Task: estimate the GGA-PBEsol result for Ag2AsO6Ta [R-3].
Answer: CBM effective mass 0.50 m_e

Q: What does r2SCAN+rVV10 give for PbZrO2Br2 [P4mm]?
A: The CBM effective mass is 1.19 m_e.

Task: estimate the r²SCAN result for AlBN2 [Pmma].
Answer: CBM effective mass 0.46 m_e

Task: estimate the optB86b-vdW result for hafnium germanate [I4_1md].
Answer: CBM effective mass 0.33 m_e

Task: estimate the mBJ result for Sn2SSe3 [P3m1] (-2.25% biaxial strain in the (0001) plane).
Answer: CBM effective mass 0.36 m_e

Q: What does GGA-PBE give for α-sodium metaaluminate (-1% [1-100] uniaxial strain)?
A: The CBM effective mass is 0.39 m_e.

Task: estimate the PBE+D3(BJ) result for Al2GaInO6 [R3].
Answer: CBM effective mass 0.28 m_e

Task: estimate the r2SCAN+rVV10 result for Mo3Te8W [Imm2] (-1% isotropic strain within the (010) plane) (remark: doubtful).
Answer: CBM effective mass 0.47 m_e

Q: What does r²SCAN give for ScInN2 [P3m1]?
A: The CBM effective mass is 0.22 m_e.

Task: estimate the mBJ result for AlBiO4 [P3_221] (using the AlSbO4 cell parameters).
Answer: CBM effective mass 0.81 m_e

Task: estimate the GLLB-SC result for Ca3SSe2 [P3m1].
Answer: CBM effective mass 0.58 m_e

Q: What does LDA give for F2HfI2 [Cmmm] (pressurized to 1 GPa)?
A: The CBM effective mass is 1.08 m_e.

Task: estimate the GLLB-SC result for PbSSeSn [Pm] (-3% biaxial strain parallel to (001), zero out-of-plane strain).
Answer: CBM effective mass 0.24 m_e

Task: estimate the optB88-vdW result for double perovskite cesium sodium indium chloride (+1.6% biaxial strain parallel to (001), zero out-of-plane strain).
Answer: CBM effective mass 0.45 m_e

Q: What does GGA-PBE give for calcium cyanamide [R-3m] (+1% isotropic strain within the (0001) plane)?
A: The CBM effective mass is 0.62 m_e.

Task: estimate the mBJ result for Cd4SSeTe2 [P3m1].
Answer: CBM effective mass 0.19 m_e